DFT results

TiN(111) having a complete layer of O at the next N positions with H on one O in three, as against amorphous SiO₂ with 4.1 OH/nm², initial uptake of bis(cyclopentadienyl)dimethylhafnium with no inhibitor, partial pressure of the precursor: 10 Pa / transition-state theory on r2SCAN+rVV10 (no better than guessing on published processes) (remark: this method missed its lab check on sticking probabilities; first steps on ideal surfaces, not a film's selectivity; one patch of a glass that a learned potential made; the slab has a lower form; this approach missed its lab check on selectivity; uptake on oxidised TiN may be too high) / log10 of the uptake rate on oxidised TiN over that on SiO2 (150 °C) -2.7 / log10 of the uptake rate on oxidised TiN over that on SiO2 (250 °C) -3.2 / log10 of the uptake rate on oxidised TiN over that on SiO2 (350 °C) -3.2